Computed values

| formula | space group | case | method | remark | energy relative to the ferromagnetic start [meV per Ni atom] |
|---|---|---|---|---|---|
| NiAg | Pmma | AFM stacking of FM (100) layers | HSE06 | doubtful: it includes the strain energy of another functional's geometry | 32.51 |
| Pt5Ni3 | P4/mmm | no spin | r2SCAN | doubtful: it includes the strain energy of another functional's geometry | 171.4 |